With DFT-PBE, we obtain for a (11-20)-oriented surface of C4GeSi3Sn2 (space group P3m1, trigonal) (slab thickness = 3.4 Å) a mean distance to the nearest neighbour of 1.929 Å, a distance between the film's outermost nuclei of 3.107 Å and a shortest distance between two atoms of 1.769 Å.
Calculations on a (100)-oriented surface of CMo2Si (space group Pmn21, orthorhombic) (slab thickness = 8.9 Å) with DFT-r2SCAN yield a mean distance to the nearest neighbour of 2.118 Å, a distance between the film's outermost nuclei of 7.723 Å and a shortest distance between two atoms of 1.910 Å.
Calculations on a (10-10)-oriented surface of caesium graphite (space group P6/mmm, hexagonal) (slab thickness = 4.3 Å) with DFT-PBEsol yield a mean distance to the nearest neighbour of 1.487 Å, a distance between the film's outermost nuclei of 3.583 Å and a shortest distance between two atoms of 1.242 Å.
With DFT-PBE, we obtain for a (010)-oriented surface of M'-yttrium orthotantalate (space group P2/c, monoclinic) (slab thickness = 5.5 Å) a mean distance to the nearest neighbour of 1.954 Å, a distance between the film's outermost nuclei of 4.574 Å and a shortest distance between two atoms of 1.847 Å.
With DFT (LDA), we obtain for a (100) film of manganese(IV) oxide (thickness ~9 Å, Se replacing the outermost O atoms) a mean distance to the nearest neighbour of 1.927 Å, a height between the outermost atoms of 9.820 Å and a distance from a replaced site to the nearest atom of the rest of the film of 2.379 Å.
Calculations on a sheet of MoSeTe (space group Pnma, orthorhombic) (2 layers thick) with PBE+D3(BJ) yield a mean distance to the nearest neighbour of 2.627 Å, a height between the outermost atoms of 10.71 Å and a mean spacing of the layers of 6.543 Å.
Calculations on a (10-10)-oriented surface of ordered ZnS0.5Se0.5 (space group P63mc, hexagonal) (slab thickness = 10.3 Å) with DFT-PBE yield a mean distance to the nearest neighbour of 2.333 Å, a distance between the film's outermost nuclei of 9.825 Å and a shortest distance between two atoms of 2.274 Å.
Calculations on the (101) surface of RhCo2Pt3 (space group P4/mmm) (5.3 Å film) with DFT-PBE yield a mean distance to the nearest neighbour of 2.481 Å, a distance between the film's outermost nuclei of 4.023 Å and a shortest distance between two atoms of 2.245 Å.
With DFT-PBE, we obtain for the (001) surface of rock-salt HfC (space group Fm-3m) (7.0 Å film) a mean distance to the nearest neighbour of 2.273 Å, a distance between the film's outermost nuclei of 4.626 Å and a shortest distance between two atoms of 2.234 Å.
With PBE+D3(BJ), we obtain for a sheet of ordered MgCl0.5Br1.5 (space group P2/m, monoclinic) (2 layers thick) a mean distance to the nearest neighbour of 2.603 Å, a height between the outermost atoms of 9.425 Å and a mean spacing of the layers of 6.260 Å.
Calculations on the (010) surface of HfTiSi2 (space group Pmc21) (5.1 Å film) with DFT-PBEsol yield a mean distance to the nearest neighbour of 2.499 Å, a distance between the film's outermost nuclei of 4.251 Å and a shortest distance between two atoms of 2.380 Å.
Calculations on a (110)-oriented surface of cadmium(II) oxide (space group Fm-3m, cubic) (slab thickness = 6.8 Å) with DFT-PBE yield a mean distance to the nearest neighbour of 2.271 Å, a distance between the film's outermost nuclei of 4.881 Å and a shortest distance between two atoms of 2.261 Å.